Simulation summary

Calculations on As₂CO₅ (#44) with PBE+D3(BJ) yield a theoretical bandgap of 0.67 eV.
With DFT-HSE06, we obtain for TiCrS₄ (#187) (remark: doubtful) a theoretical bandgap of 0.35 eV.
Calculations on LiCa₂Mg (#225) (-0.5% biaxial strain parallel to (001)) with DFT-PBE yield a theoretical bandgap of 0.00 eV.
Calculations on CsCl-type SnTe with DFT-r2SCAN yield a theoretical bandgap of 0.00 eV. Experimentally, SnTe (NaCl type, Fm-3m) has a band gap of 0.18 eV (at L).
With DFT (LDA), we obtain for a two-dimensional crystal of MoS₂ (biaxially strained in plane by +1.2%) a theoretical bandgap of 1.57 eV.
Calculations on MnRuCo₂Pb₂ (#164) (+0.75% [11̄00] uniaxial strain) with revPBE yield a theoretical bandgap of 0.00 eV.
Calculations on SrLaAuSi₃ (#38) with rSCAN yield a theoretical bandgap of 0.00 eV.
Calculations on CoRu (Pm-3m) with DFT-PBE yield a theoretical bandgap of 0.00 eV.